{"formula": "ZnCu₂SiTeSe₃", "sg": "P1", "xc": "r²SCAN", "elastic shear modulus [GPa]": 31, "modulus of elasticity [GPa]": 79}
{"formula": "MnRhAl2", "sg": "P4/mmm", "xc": "r²SCAN", "elastic shear modulus [GPa]": 95, "modulus of elasticity [GPa]": 229}
{"formula": "RbC₄O₃N₂H₄I", "sg": "P2₁/c", "xc": "r²SCAN", "elastic shear modulus [GPa]": 6, "modulus of elasticity [GPa]": 14}
{"formula": "Ti2SiC", "sg": "P63/mmc", "xc": "r²SCAN", "elastic shear modulus [GPa]": 128, "modulus of elasticity [GPa]": 309}
{"formula": "ordered Ba₀.₅Sr₀.₅Hf₀.₅Zr₀.₅O₃", "sg": "F4̄3m", "xc": "r²SCAN", "elastic shear modulus [GPa]": 99, "modulus of elasticity [GPa]": 247}
{"formula": "BiSr₄AsO", "sg": "I4mm", "xc": "r²SCAN+rVV10", "elastic shear modulus [GPa]": 30, "modulus of elasticity [GPa]": 74}
{"formula": "BiY₃O₆", "sg": "R3̄", "xc": "r²SCAN", "elastic shear modulus [GPa]": 56, "modulus of elasticity [GPa]": 148}
{"formula": "AuCs₃Ge₄", "sg": "Pmmn", "xc": "r²SCAN", "elastic shear modulus [GPa]": 9, "modulus of elasticity [GPa]": 24}
{"formula": "Hf2S3", "sg": "C2/m", "xc": "r²SCAN+rVV10", "elastic shear modulus [GPa]": 57, "modulus of elasticity [GPa]": 143}
{"formula": "TaSnSe₂", "sg": "P6̄m2", "xc": "r²SCAN+rVV10", "elastic shear modulus [GPa]": 26, "modulus of elasticity [GPa]": 70}
{"formula": "GaIr₂Y₂", "sg": "Immm", "xc": "r²SCAN", "elastic shear modulus [GPa]": 43, "modulus of elasticity [GPa]": 116}
{"formula": "Ti₂MgN₃", "sg": "Pnma", "xc": "r²SCAN", "elastic shear modulus [GPa]": 197, "modulus of elasticity [GPa]": 463}
{"formula": "Mg6Ni16Si7", "sg": "Fm-3m", "xc": "r²SCAN", "elastic shear modulus [GPa]": 85, "modulus of elasticity [GPa]": 218}
{"formula": "Y2Ta3Si4", "sg": "Pnma", "xc": "r²SCAN", "elastic shear modulus [GPa]": 107, "modulus of elasticity [GPa]": 261}
{"formula": "θ-Al₂O₃", "sg": "C2/m", "xc": "r²SCAN", "elastic shear modulus [GPa]": 113, "modulus of elasticity [GPa]": 287, "experiment": "Al2O3 (corundum, R-3c): shear modulus 163.2 GPa (298 K, isotropic average); Al2O3 (phase not stated): Young's modulus 379 GPa"}
{"formula": "ZrFeIr", "sg": "Imma", "xc": "r²SCAN", "elastic shear modulus [GPa]": 90, "modulus of elasticity [GPa]": 235}